First-principles data

transition-state theory on rev-vdW-DF2//r2SCAN+rVV10 run on clean (100) surface of TiN, reaction MoCl5 → MoCl4* + Cl* at a full inhibitor layer of phenylphosphonic acid (bound by PhPO3H2 → PC6H6O3* + ½ H2; 4.5 per nm²), less one molecule per cell,, 10 Pa gas pressure, 1.78 nm² cell (remark: not checked against measurements; a product has no bond to the surface, and might desorb; each molecule is taken to wait as the bound ion; from a constrained structure, not a true saddle; the top may be a constrained point on the way into the layer; with estimated vibrations) finished: log10 of the reverse rate constant in s⁻¹ (400 °C) = 6.5